Computed values

DFT (r2SCAN) run on orthorhombic ordered Hg₀.₇₅Zn₀.₂₅S (#38) finished: average volume per atom = 24 Å³/atom